DFT results

Crystal  Theory  Length of the newly formed Ti–H bond in the first product [Å]  Mayer bond order between the newly bonded Ti and H atoms in the first product  q<sub>Hirshfeld</sub>(Ti) in product 1 [e]  d(H–Br) of the new bond in the second product [Å]  Mayer bond order of the second product's new hydrogen–bromine bond
gas-phase formation of TiH<sub>4</sub> and HBr from TiH<sub>3</sub>Br and H<sub>2</sub> by protonolysis  ωB97X-D3(BJ)  1.69  0.97  0.57  1.42  0.99